Computed values

Sc2AlCo3 (space group R-3m), on the lattice of Sc2FeCo3 by SevenNet-l3i5 (machine-learned potential) -> elastic stiffness coefficient c44 32.14 GPa, VRH Poisson's ratio 0.386, speed of sound (longitudinal, polycrystalline) 5.915 km/s, polycrystalline shear wave velocity 2.550 km/s, Debye characteristic temperature from elastic data 358.7 K
monoclinic Sc3GaAl2N6 (space group Cm), +1.6% uniaxial strain along [001] by PET-MAD-S 1.6+D3(BJ) (machine-learned potential) -> average volume per atom 12.1 Å³ per atom
CFN (space group I4mm) by DFT-LDA (remark: doubtful) -> hole conductivity effective mass (directional harmonic mean) 3.147 m_0
UNi2B2C (space group I4/mmm) by DFT (PBEsol) -> a 3.447 Å, c 10.47 Å, mass density 10.39 g cm⁻³, mean nearest-neighbour distance 1.843 Å
tetragonal Ru2Al3 (space group I4/mmm), +0.75% uniaxial strain along [100] by DFT-LDA (remark: doubtful: the average over energy may be far from the value at the Fermi level itself, and can even change the other way) -> average DOS within approximately ±0.2 eV of the Fermi level 0.260 states/eV per atom
tetragonal Ca2NiN2 (space group I4/mmm), +3.6% shear strain between [001] and [110] by AM05 -> largest single-site spin moment (m_max) 0.935 μ_B
tetragonal Sc2TiIn (space group P4/mmm) by MS0 -> computed energy gap 0.00 eV
orthorhombic TaNiTe5 (space group Cmcm) by rVV10 -> G_VRH 15.10 GPa, E_VRH 39.75 GPa, VRH Poisson's ratio 0.316
Y3Ru2Al (space group P4/mmm), on the lattice of Y3Ru2In by HSE06 hybrid DFT -> average DOS within approximately ±0.2 eV of the Fermi level 0.455 states/eV per atom, G_VRH 45.59 GPa, E_VRH 114.3 GPa, elastic stiffness coefficient c11 168.9 GPa, elastic stiffness coefficient c12 39.41 GPa, elastic stiffness coefficient c13 48.32 GPa
cubic TiCo5 (space group F-43m) by vdW-DF-cx (remark: doubtful) -> average DOS within approximately ±0.2 eV of the Fermi level 1.299 states/eV per atom, spin polarization around the Fermi energy -67.79 %, largest single-site spin moment (m_max) 1.609 μ_B
hexagonal RbPbAs (space group P63mc) by RPA@r2SCAN -> formation energy -0.39 eV per atom
orthorhombic TaMnIr2 (space group Pmmm), +1.5% biaxial strain in the (001) plane by PBEsol+DMFT (remark: not the ground state) -> max. long-lived d moment (PM state) 2.054 μ_B, largest unscreened (instantaneous) d-shell local moment 2.705 μ_B
KYbBr3 (space group Pm-3m), +1.5% biaxial strain in the (111) plane by GAM -> effective mass of electrons 0.36 m_0
triclinic C16H4Br4N4 (space group P-1), +1.2% biaxial strain in the (100) plane by rVV10 -> computed smallest valence-to-conduction band gap at the same k-point 1.486 eV
tetragonal Sr2TiO3F2 (space group P4/nmm) by SevenNet-l3i5 (machine-learned potential) -> formation energy -3.40 eV per atom
hexagonal Co3Ni (space group P-6m2), +1% biaxial strain in the (0001) plane by MEAM (force field) -> E_strain 2.486 meV atom⁻¹, average in-plane stress (tensile positive) 3.535 GPa